## Cl on O's site in amorphous In-Ga oxide (In:Ga = 2:1), Fermi level at the conduction band minimum, against ½Cl2 and ½O2
HSE06 (relaxed in HSE06) results
remark: a learned potential made the glass; not checked against measurements; some sites trap no further electrons
standard deviation of the formation energy over sites, charge state +1: 0.31 eV